Simulation summary

[r2SCAN+rVV10] bare α-quartz SiO2(0001), closed by siloxane bridges, gain peak (mostly the symmetric N-C stretch of CH3 bonded to N) in the infrared difference spectrum (after less before, reacting groups only, field normal to the surface, 20 cm-1 line width) of the step SiMe3(NMe2) → SiMe3* + NMe2*, slab model with a cell area of 1.4 nm² (remark: such values missed their lab check in r2SCAN+rVV10; the product may have lower forms): harmonic vibrational wavenumber ν̃ = 1020 cm⁻¹